First-principles data

At the r2SCAN+rVV10 level, Mg(SCN)2·4H2O (P21/c) shows an abs(C$_Q$) for S of 36.1 MHz and a highest nuclear quadrupole resonance frequency of sulfur of 18.1 MHz. At the r2SCAN+rVV10 level, BiK$_3$La$_2$Te$_6$ (C2/m, no. 12) shows an abs(C$_Q$) for Bi of 81.6 MHz and a highest nuclear quadrupole resonance frequency of bismuth of 13.6 MHz.